Calculated properties

compound  space group  case  method  result
Sn3GeO5  P21  Cu on Sn's site  the study of a defect (r2SCAN, against HSE06's band edges)  defect's formation energy in mid-gap, under the growth that favours it 1.47 eV
MgZnSe2  Pmn21  Si on Se's site  the study of a defect (r2SCAN+rVV10, against HSE06's band edges, with one trapped carrier's self-interaction removed)  defect's formation energy in mid-gap, under the growth that favours it 2.88 eV; defect's formation energy in mid-gap on its cheapest site, under the growth that favours it 2.88 eV
trigonal molybdenum sulfide selenide  P-3m1  Ge_S center  the study of a defect (r2SCAN+rVV10, against HSE06's band edges)  defect's formation energy in mid-gap, under the growth that favours it 1.60 eV
orthorhombic As3Ba3OTa  Pnma  Ag_Ba center  the study of a defect (r2SCAN+rVV10, against HSE06's band edges, with one trapped carrier's self-interaction removed)  defect's formation energy in mid-gap, under the growth that favours it 1.73 eV
Pb3O4  P42/mbc  interstitial Zn  the study of a defect (r2SCAN, against HSE06's band edges)  defect's formation energy in mid-gap, under the growth that favours it 2.01 eV; interstitial's formation energy in mid-gap, from its element -0.59 eV
tetragonal Ag2HgSe4Si  I-42m  H_i center  the study of a defect (r2SCAN+rVV10, against HSE06's band edges)  defect's formation energy in mid-gap, under the growth that favours it 1.10 eV
Cu2HgSiS4  Pmn21  Co on Cu's site  the study of a defect (r2SCAN, against HSE06's band edges)  defect's formation energy in mid-gap, under the growth that favours it 0.51 eV
orthorhombic O4SeTe  Ima2  Bi_Se center  the study of a defect (r2SCAN, against HSE06's band edges)  defect's formation energy in mid-gap, under the growth that favours it 0.84 eV
arsenopyrite-type iridium pernitride  -  Cl_i center  the study of a defect (r2SCAN, against HSE06's band edges)  defect's formation energy in mid-gap, under the growth that favours it 12.87 eV; interstitial's formation energy in mid-gap, from its element 11.67 eV
stannite Cu2HgS4Sn  -  Cl_i center  the study of a defect (r2SCAN, against HSE06's band edges)  defect's formation energy in mid-gap, under the growth that favours it 2.67 eV; interstitial's formation energy in mid-gap, from its element 1.21 eV
2H-zinc selenide  -  Ag_Zn center  the study of a defect (r2SCAN, against HSE06's band edges, with one trapped carrier's self-interaction removed)  defect's formation energy in mid-gap, under the growth that favours it 0.23 eV
orthorhombic CdMg2S2Se  Cmc2_1  Au_Mg center  the study of a defect (r2SCAN+rVV10, against HSE06's band edges)  defect's formation energy in mid-gap, under the growth that favours it 1.05 eV
trigonal Ca2MgO3  P-3m1  Cs_Ca center  the study of a defect (r2SCAN, against HSE06's band edges, with one trapped carrier's self-interaction removed)  defect's formation energy in mid-gap, under the growth that favours it 2.67 eV; defect's formation energy in mid-gap on its cheapest site, under the growth that favours it 2.67 eV
moganite (silica)  -  Ga_Si center  the study of a defect (r2SCAN, against HSE06's band edges, with one trapped carrier's self-interaction removed)  defect's formation energy in mid-gap, under the growth that favours it 0.84 eV
triclinic Bi14MoO24  P1  F_i center  the study of a defect (r2SCAN, against HSE06's band edges)  defect's formation energy in mid-gap, under the growth that favours it -0.15 eV; mid-gap cost of interstitial F from its element -3.32 eV
cubic Ga5O12Sc3  Ia-3d  Sr_Sc center  the study of a defect (r2SCAN, against HSE06's band edges, with one trapped carrier's self-interaction removed)  defect's formation energy in mid-gap, under the growth that favours it 0.19 eV; defect's formation energy in mid-gap on its cheapest site, under the growth that favours it 0.19 eV